DFT results

At the LAK on r2SCAN geometries level, an In atom (bonded to 6 O at 2.07 to 2.39 Å) in low-density amorphous InGaZnO4 (5.24 g/cm³) (non-defective cell, melt-quench realization 6) (remark: such values missed their lab check, which had only other elements; a learned potential made the glass) shows a ¹¹⁵In nuclear quadrupole coupling constant (C_Q) of 218 MHz.